Q: What does HSE06 on r²SCAN geometries give for an In atom (neighbours O at 2.10, 2.11, 2.12, 2.18 and 2.19 Å; nearest metal Zn at 3.03 Å; 5.19 Å from the defect) at an O vacancy with one H 2.5 Å away (charge 0; as H on metal; the missing O was bonded to 1 In, 1 Ga and 2 Zn; the metals nearest to the vacant site are Ga at 1.8 Å, Zn at 2.1 Å, In at 2.4 Å, Zn at 2.5 Å and Ga at 3.3 Å) in amorphous In-Ga-Zn-O (In:Ga:Zn = 1:1:4) (remark: not checked against measurements; a learned potential made the glass; this method's Ga and In couplings were 30 to 70% too small in two measured radicals; the isotropic part lacks core polarization; this form is never the stable one in HSE06)?
A: The ¹¹⁵In Fermi contact hyperfine coupling is 37.0 MHz, the ¹¹⁵In hyperfine coupling tensor principal component (smallest in magnitude) is 35.7 MHz, the principal ¹¹⁵In hyperfine coupling constant of intermediate magnitude is 35.9 MHz and the largest-magnitude principal value of the ¹¹⁵In hyperfine tensor is 39.3 MHz.

Task: estimate the r²SCAN result for an In atom (neighbours O at 2.10, 2.15, 2.16, 2.19 and 2.20 Å; nearest metal Zn at 2.99 Å; 2.3 Å from the defect) at an O vacancy with one H 3.5 Å away (charge 0; as H on metal; the missing O was bonded to 3 In; the metals nearest to the vacant site are In at 2.0 Å, In at 2.3 Å, In at 2.5 Å, In at 2.8 Å and Zn at 3.4 Å) in amorphous In-Ga-Zn-O (In:Ga:Zn = 5:1:6) (remark: not checked against measurements; a learned potential made the glass; it may ionize in a larger cell; this method's Ga and In couplings were 30 to 70% too small in two measured radicals; the isotropic part lacks core polarization; this form is never the stable one in HSE06).
Answer: ¹¹⁵In Fermi contact hyperfine coupling 101 MHz, ¹¹⁵In hyperfine coupling tensor principal component (smallest in magnitude) 92.0 MHz, principal ¹¹⁵In hyperfine coupling constant of intermediate magnitude 93.0 MHz and largest-magnitude principal value of the ¹¹⁵In hyperfine tensor 118 MHz

Task: estimate the HSE06 on r²SCAN geometries result for an In atom (neighbours O at 2.09, 2.10, 2.23 and 2.31 Å; nearest metal In at 3.10 Å; 1.72 Å from the defect) with the most spin in its sphere at an O vacancy holding one H (charge 0; as H on metal; the missing O was bonded to 2 In and 1 Ga; nearest metals In at 1.7 Å, In at 2.1 Å, Ga at 2.9 Å, Zn at 3.0 Å and Ga at 3.1 Å) in low-density a-InGaZnO4 (ρ = 5.53 g/cm³) (remark: not checked against measurements; a learned potential made the glass; it may ionize in a larger cell; this method's Ga and In couplings were 30 to 70% too small in two measured radicals; the isotropic part lacks core polarization; this form is never the stable one in HSE06).
Answer: ¹¹⁵In Fermi contact hyperfine coupling 4684 MHz, ¹¹⁵In hyperfine coupling tensor principal component (smallest in magnitude) 4585 MHz, principal ¹¹⁵In hyperfine coupling constant of intermediate magnitude 4588 MHz and largest-magnitude principal value of the ¹¹⁵In hyperfine tensor 4880 MHz

Q: What does HSE06 on r²SCAN geometries give for an In atom (neighbours O at 2.07, 2.11, 2.14, 2.15 and 2.35 Å; nearest metal Zn at 3.04 Å; 4.22 Å from the defect) at an O vacancy holding one H (charge 0; as H on metal; the missing O was bonded to 1 In, 1 Ga and 1 Zn; nearest metals In at 2.0 Å, Zn at 2.2 Å, Ga at 2.4 Å, Zn at 3.1 Å and Zn at 3.2 Å) in amorphous In-Ga-Zn oxide (In:Ga:Zn = 1:1:2) (remark: not checked against measurements; a learned potential made the glass; it may ionize in a larger cell; this method's Ga and In couplings were 30 to 70% too small in two measured radicals; the isotropic part lacks core polarization; this form is never the stable one in HSE06)?
A: The ¹¹⁵In Fermi contact hyperfine coupling is 124 MHz, the ¹¹⁵In hyperfine coupling tensor principal component (smallest in magnitude) is 119 MHz, the principal ¹¹⁵In hyperfine coupling constant of intermediate magnitude is 120 MHz and the largest-magnitude principal value of the ¹¹⁵In hyperfine tensor is 134 MHz.

Task: estimate the LAK on r²SCAN geometries result for an In atom (neighbours O at 2.11, 2.12, 2.15 and 2.16 Å; nearest metal Zn at 3.27 Å; 2.12 Å from the defect) with the most spin in its sphere at an O vacancy holding one H (charge 0; as H on metal; the missing O was bonded to 3 In; nearest metals In at 2.0 Å, In at 2.1 Å, In at 2.1 Å, Ga at 3.5 Å and In at 3.8 Å) in amorphous In-Ga-Zn-O (In:Ga:Zn = 3:1:1) (remark: not checked against measurements; a learned potential made the glass; it may ionize in a larger cell; the isotropic part lacks core polarization; this form is never the stable one in HSE06).
Answer: ¹¹⁵In Fermi contact hyperfine coupling 4924 MHz, ¹¹⁵In hyperfine coupling tensor principal component (smallest in magnitude) 4841 MHz, principal ¹¹⁵In hyperfine coupling constant of intermediate magnitude 4852 MHz and largest-magnitude principal value of the ¹¹⁵In hyperfine tensor 5078 MHz